Calculations on Si-doped GaSb (F-43m, 5.5×10²⁰ cm⁻³, 3.12% of Sb sites substituted) (periodic impurity array (q = 0), undoped r2SCAN+rVV10 latt. params., w/o SOC) with LAK on r²SCAN geometries (remark: not checked against measurements) yield a Fermi level below the valence band edge of 0.251 eV and a Fermi level below the conduction band edge of 1.007 eV.